Computed values

Pd$_{14}$CuBi [#38], neutral bismuth antisite on the palladium site (BiPd) (site 7 of 7), 32 atoms per supercell, pure elements as reference by r2SCAN -> ΔE$_{f}$ -0.5 eV
ordered Si$_{0.5}$Ge$_{0.1875}$Sn$_{0.3125}$ [#1], lead on the tin site (PbSn) (next to 1 Ge and 3 Si), 1 of 10 replaced by r2SCAN -> a-axis lattice constant 4.132 angstrom, unit cell dimension b 9.243 angstrom, lattice constant c 10.90 angstrom, ⟨d$_{NN}$⟩ (dopant site, 4-fold coordination) 2.666 angstrom, ΔV$_{atom}$/V$_{atom}$ 0.533 %
PbSnSSe [#160], (11-20)-oriented surface, t$_{film}$ = 4.2 Å by HSE06 (remark: doubtful: the cells may differ in a second way, such as a distortion that only some of them made, so their differences needn't come from the stated change) -> calculated minimum direct band gap 1.929 eV
B-V2O5 [C2/c], Re substituting for V, 1 in 8 by SCAN+rVV10 -> net μ$_{spin}$ per cell 2 μB, maximum local spin moment 0.794 μB
BaRh$_{2}$B$_{2}$ [#139], (101)-oriented surface, t$_{film}$ = 7.3 Å by rMS-RPBEl (remark: doubtful: it includes the strain energy of another functional's geometry) -> γ$_{surf}$ 1.4 J m⁻²
PrSn3, (111) film, about 8 Å thick by PBEsol (remark: doubtful) -> average DOS within approximately ±0.2 eV of the Fermi level 1.761 states/eV per atom
CeCs2I5Br [Cm] by r2SCAN -> enthalpy of formation -1.8 eV per atom
Na$_{2}$LaBiTe$_{4}$ [#10], strontium on the lanthanum site (SrLa), 1 of 4 replaced by r2SCAN -> substitution energy 1.7 eV